| compound | symmetry | case | theory | remark | isotropic component of the phosphorus-31 hyperfine tensor [MHz] | anisotropic part of the ³¹P hyperfine tensor, (A∥ − a_iso)/2 [MHz] |
|---|---|---|---|---|---|---|
| zinc-blende GaP | F-43m | vacancy of P, charge +2, spin 1/2, about C3v symmetry, nucleus: P with 4 Ga at 2.35 to 2.37 Å, 5.77 Å from the atom with the most spin, mean of 6 alike | r2SCAN on HSE06 geometries | this charge is never the stable one; the isotropic part lacks core polarization | 14.1 | 1.30 |
| ZB indium phosphide | - | vacant In site neighboring a vacant P site, charge -1, spin 1/2, about C3v symmetry, nucleus: P with 3 In at 2.51 to 2.53 Å, 4.83 Å from the atom with the most spin, mean of 3 alike | r2SCAN on HSE06 geometries | this charge is never the stable one; the isotropic part lacks core polarization | 3.10 | 0.99 |